With r2SCAN+U+V (U and V by linear response), we obtain for CsNiWCl₆ (Pmma, orthorhombic) (element: W) a band gap calculated with r²SCAN+U+V of 2.85 eV.

Calculations on Cs₃Fe₂Cl₉ (P3̄m1, trigonal) (element: Fe) with r2SCAN+U+V (U and V by linear response) yield a band gap calculated with r²SCAN+U+V of 2.30 eV.

Calculations on CsAg₂F₅ (C2/c, monoclinic) (element: Ag) with r2SCAN+U+V (U and V by linear response) yield a band gap calculated with r²SCAN+U+V of 2.85 eV.